DFT results

- ZnAg₃La₄ [P4/mmm, no. 123], In substituting for Zn, substituted fraction x = 1/4: r2SCAN DOS near EF (about ±0.4 eV) 0.960 states/eV per atom
- SnGaMg₆ [P4/mmm, no. 123], Al substituting for Sn, substituted fraction x = 1/8: PBEsol DOS near EF (about ±0.4 eV) 0.367 states/eV per atom
- AlZnBaSi₂ [I-4m2, no. 119]: r2SCAN+SOC DOS near EF (about ±0.4 eV) 0.346 states/eV per atom
- D024 TiPt3 [P63/mmc], W substituting for Ti (site 1 of 2), 1 in 8: r2SCAN DOS near EF (about ±0.4 eV) 0.562 states/eV per atom
- Sc₄GeCBi [P2₁/m, no. 11], neutral interstitial Ge, 28-atom host supercell: r2SCAN DOS near EF (about ±0.4 eV) 0.455 states/eV per atom
- ordered WGe₀.₇₅Si₁.₂₅ [Amm2, no. 38]: TM DOS near EF (about ±0.4 eV) 0.173 states/eV per atom
- Al₆Zn₂Fe [P-62m, no. 189], neutral Zn on the Al site (13-fold site), 27-atom host supercell: LDA DOS near EF (about ±0.4 eV) 0.443 states/eV per atom
- GaMg₂ [R32, no. 155], neutral Mg monovacancy (next to 6 Ga and 6 Mg), 24-atom host supercell: HSE06 DOS near EF (about ±0.4 eV) 0.350 states/eV per atom